Calculated properties

Crystal & Functional & Remark & Result \\
\hline
Al(C2H5)(EtCp) adsorbed on Al-terminated NiAl(100) & optB88-vdW//rev-vdW-DF2 & the same calculation in rev-vdW-DF2 missed its lab check; an adsorbate's ring lies on the surface, and has nearly left its metal; some starts fell apart, so it may be short-lived & formation energy referenced to solid Al and gas-phase CH$_{4}$ and H$_{2}$ 5.78 eV \\
CH$_{3}$N(CH$_{3}$)CHC(CH$_{3}$)O adsorbed on Al/Cu-terminated η2-CuAl (001) (b < c < a axis convention) & r2SCAN+rVV10//rev-vdW-DF2 & the same calculation in rev-vdW-DF2 missed its lab check & formation energy relative to CH$_{4}$(g), H$_{2}$O(g), NH$_{3}$(g) and H$_{2}$(g) 3.60 eV \\